formula & space group & system & theory & result \\
\hline
Al$_2$O$_3$ & R$\bar{3}$c, No. 167 & (01$\bar{1}$2) cleavage with Si replacing Al atoms at the fracture plane, corundum-type structure, 2.05 Si per nm² or 1 per 2 primitive cells of the plane, neutral cell, cut between atomic planes 1.35 Å apart, with O outermost on both sides & r2SCAN & decohesion energy without relaxation at a separation of 0.25 Å beyond the equilibrium interplanar spacing 0.592 J m⁻²; decohesion energy without relaxation at a separation of 0.38 Å beyond the equilibrium interplanar spacing 1.109 J m⁻²; decohesion energy without relaxation at a separation of 0.45 Å beyond the equilibrium interplanar spacing 1.392 J m⁻²; decohesion energy without relaxation at a separation of 0.65 Å beyond the equilibrium interplanar spacing 2.148 J m⁻²; decohesion energy without relaxation at a separation of 0.9 Å beyond the equilibrium interplanar spacing 2.906 J m⁻²; decohesion energy without relaxation at a separation of 1.4 Å beyond the equilibrium interplanar spacing 3.819 J m⁻² \\
cubic diamond (C) & - & substitutional Ru, charge +1, spin 1/2, about D2d symmetry, nucleus: C with 4 C at 1.53 to 1.55 Å, 3.92 Å from the atom with the most spin, mean of 4 alike & DD-PBE0 on HSE06 geometries & A$_{iso}$(¹³C) 4.17 MHz; anisotropic ¹³C HFC A$_{aniso}$ (A∥ = A$_{iso}$ + 2A_aniso) 1.17 MHz; spin-up minus spin-down electron count in the atom's Voronoi cell 0.007 electrons \\